Calculated properties

Q: What does binary-encounter-Bethe (BEB) theory on G0W0 levels//ωB97X-D3(BJ) give for gaseous GeCl2(OH)2 (name: dichlorodihydroxygermane) (remark: not checked against measurements)?
A: The total electron-impact ionization cross section at 15 eV is 1.16 Å², the total electron-impact ionization cross section at 20 eV is 4.00 Å², the total electron-impact ionization cross section at 30 eV is 8.24 Å², the total electron-impact ionization cross section at 50 eV is 12.0 Å², the total electron-impact ionization cross section at 70 eV is 12.9 Å² and the total electron-impact ionization cross section at 100 eV is 12.7 Å².

Task: estimate the binary-encounter-Bethe (BEB) theory on G0W0 levels//ωB97X-D3(BJ) result for gaseous ReO3Cl (name: chlorotrioxorhenium) (remark: not checked against measurements).
Answer: total electron-impact ionization cross section at 15 eV 0.674 Å², total electron-impact ionization cross section at 20 eV 3.03 Å², total electron-impact ionization cross section at 30 eV 6.68 Å², total electron-impact ionization cross section at 50 eV 10.2 Å², total electron-impact ionization cross section at 70 eV 11.3 Å² and total electron-impact ionization cross section at 100 eV 11.5 Å²

Q: What does binary-encounter-Bethe (BEB) theory on Hartree-Fock orbitals with an ωB97M-V threshold give for gaseous IrO4 (name: iridium tetroxide) (remark: not checked against measurements; its ionization threshold is unsure)?
A: The total electron-impact ionization cross section at 15 eV is 0.229 Å².

Q: What does binary-encounter-Bethe (BEB) theory on G0W0 levels//ωB97X-D3(BJ) give for gaseous ZnHF (name: fluorohydridozinc) (remark: not checked against measurements)?
A: The total electron-impact ionization cross section at 15 eV is 0.309 Å², the total electron-impact ionization cross section at 20 eV is 1.16 Å², the total electron-impact ionization cross section at 30 eV is 2.56 Å², the total electron-impact ionization cross section at 50 eV is 3.92 Å², the total electron-impact ionization cross section at 70 eV is 4.45 Å² and the total electron-impact ionization cross section at 100 eV is 4.67 Å².